Calculated properties

| compound | space group | theory | remark | result | observed |
|---|---|---|---|---|---|
| Al2IrRh | Fm-3m | DFT-PBEsol | - | total magnetic moment per atom 0.00 μ_B/atom | - |
| Zn2Mo3C | P4_132 | DFT-r2SCAN | - | degree of current spin polarization (negative when minority-spin dominated) 0.0 %; minimum plasma frequency over all directions 1.20 eV; ωp (maximum over directions) 1.20 eV; ρ0λ 73.6 10⁻¹⁶ Ω m²; ρλ figure of merit along the optimum axis 73.6 10⁻¹⁶ Ω m²; (ρλ)_max (worst axis) 73.6 10⁻¹⁶ Ω m² | - |
| WTiNa2O6 | P-1 | DFT-HSE06 | - | total magnetic moment per atom 0.00 μ_B/atom | - |
| BiAgLi2Br6 | C2 | r2SCAN+rVV10 | - | ΔEf -1.10 eV atom⁻¹ | - |
| NaCl-type CuI | - | r2SCAN+rVV10 | - | D_calc 6.95 g cm⁻³; energy relative to the most stable decomposition products 221 meV per atom; cohesive energy per atom 2.77 eV atom⁻¹ | CuI (F-43m): density 5.62 g/cm³ (288 to 298 K), cohesive energy 124.6 kcal/mol (298 K) |
| Hg2Ge2O5 | C2 | r2SCAN with independent particles and HSE06's gap, where absorption reaches 1 per μm | by direct transitions alone, 0.28 eV above the indirect gap | photon energy at which the absorption coefficient reaches 1 μm⁻¹ 3.97 eV | - |
| LiAgC2O6 | P-1 | r2SCAN+D4 | - | ΔEf -1.26 eV atom⁻¹ | - |
| AlCH | P4/nmm | r2SCAN+rVV10 | - | D_calc 2.05 g cm⁻³; energy relative to the most stable decomposition products 143 meV per atom; cohesive energy per atom 4.70 eV atom⁻¹ | - |
| ScBeKTe3 | Cmcm | DFT-r2SCAN | - | average volume per atom 30.2 Å³ per atom | - |
| Mg5SiSb2 | R-3m | r2SCAN+rVV10, averaged at 300 K | - | ⟨mh*⟩ 0.31 m_e | - |
| GaLiGe6Te2 | P3m1 | DFT-r2SCAN | - | ΔEf -0.20 eV atom⁻¹ | - |
| TiMgNaKO4 | I-4 | DFT-r2SCAN | - | ΔEf -2.68 eV atom⁻¹ | - |
| ZnBa2F6 | I4/mmm | r2SCAN, of the electrons alone, at long wavelengths | - | index of refraction (n) 1.586; double refraction 0.011 | - |
| tetragonal ReTlO4 | - | r2SCAN+rVV10 | - | minimum optical phonon frequency at q = 0 40 cm^-1; highest optical phonon frequency for q → 0 including the nonanalytic term 985 cm^-1 | - |
| Ta2Se3S3 | Pm | vdW-DF3-opt2 | - | ΔEf -0.77 eV atom⁻¹ | - |
| CdNaAs | Pnma | HSE06+D3 | - | total magnetic moment per atom 0.00 μ_B/atom | - |